DFT results

According to DFT (PBEsol), the chalcopyrite MgSnP2(110) surface (6.3 Å thick film) (remark: doubtful: it includes the strain energy of another functional's geometry) has a surface energy of 0.8 J m-2.
According to DFT (PBE), Al_Fe (next to 2 Co, 4 Ni and 6 Pt) in monoclinic Fe3CoPt5Ni3 (P2/m, no. 10) (8.33% Al-doped) has a density of states within about 0.4 eV of the Fermi energy of 0.822 states/eV per atom, a spin polarization around the Fermi energy of -43.93 %, a total magnetic moment per cell of 56.76 μ_B and a highest spin moment of any atom of 3.170 μ_B.